First-principles data

Y<sub>2</sub>CuGa<sub>2</sub> in C2/m, no. 12 | r²SCAN | real part of the dielectric function at 633 nm: -4.8 | ε″(633 nm): 13
DyMgSn in I4/mmm, no. 139 | r²SCAN | real part of the dielectric function at 633 nm: 6.5 | ε″(633 nm): 15
ScHfN2 in P63/mmc | r²SCAN | real part of the dielectric function at 633 nm: -1.5 | ε″(633 nm): 6.3
HfCoAl in P-62m, no. 189 | r²SCAN | real part of the dielectric function at 633 nm: 11 | ε″(633 nm): 29